With r2SCAN+rVV10, we obtain for NaAgMnTe$_{3}$ in P2$_{1}$/m a calculated E$_{gap}$ of 0.00 eV.

With HSE06, we obtain for YbBi$_{2}$S$_{4}$ in Pnma a calculated E$_{gap}$ of 1.12 eV.